| Formula | Case | Method | Remark | Result |
|---|---|---|---|---|
| N on O's site in amorphous Ga-Zn oxide (Ga:Zn = 5:1) | at an O site originally bonded to Ga at 1.87 Å, Ga at 1.93 Å, Ga at 1.95 Å, Fermi level at the conduction band minimum, against ½N2 and ½O2 | DD-PBE0 | a learned potential made the glass; not checked against measurements, and a related check on crystals missed; a single hole may be bound too weakly; one site in one model | charged-state formation energy (q = 0) 4.72 eV |
| CH3C(C)CH on Mo(110) | - | r2SCAN+rVV10//rev-vdW-DF2 | the same calculation in rev-vdW-DF2 missed its lab check | ΔE_form (ref. CH4(g) and H2(g)) 2.79 eV |